Formula, Space group, Functional, Result
Zr4CrCo3As4, No. 6, DFT-PBEsol, maximum on-site magnetic moment 1.65 μ_B; saturation magnetization 0.00 T; Fermi-level spin polarization magnitude 0.00 %; energy of the lowest non-ferromagnetic order relative to the ferromagnetic state -7 meV per magnetic atom
Cu2MnFeIn2O8, No. 11, r2SCAN+U, ΔHf -1.56 eV atom⁻¹
NbIn5Al, Pmm2, DFT (r2SCAN), magnetic moment 0.00 μB/atom
W3Re5C8, P-6m2, DFT (r2SCAN), volume 10.1 Å^3/atom